Calculated properties

Crystal & Case & Theory & Remark & Log10 of the rate constant of the reaction from the adsorbed state in s⁻¹ (250 °C) \\
\hline
a-HfO$_{2}$ (F coverage: 6.7 nm⁻²) & reaction Ru(tmm)(CO)3 → Ru(tmm)(CO)2* + CO (Ru(tmm)(CO)3 = tricarbonyl(trimethylenemethane)ruthenium) at a full inhibitor layer of butanethiol (bound by BuSH + F* → C4H9S* + HF; 4.2 per nm²), at a gas pressure of 10 Pa, in a 1.19 nm² simulation cell & transition-state theory on HSE06-D3(BJ)//r²SCAN+rVV10 & not checked against measurements; a higher saddle may lie on the way; a surface atom is drawn up, over an unknown barrier; an unconfirmed saddle; one patch of a glass that a learned potential made; the slab has a lower form; with estimated vibrations & -17.4 \\